Calculated properties

- tetragonal MoNb3Ti4N4 [No. 107]: AM05 (remark: doubtful: it includes the strain energy of another functional's geometry) mixing energy relative to TiMoN and TiNbN in the P4/nmm structure 72.17 meV/atom
- tetragonal MoNbTi2N2 [No. 99]: RPA@r2SCAN (remark: doubtful: the cells may differ in a second way, such as a distortion that only some of them made, so their differences needn't come from the stated change) mixing energy relative to TiMoN and TiNbN in the P4/nmm structure 38.50 meV/atom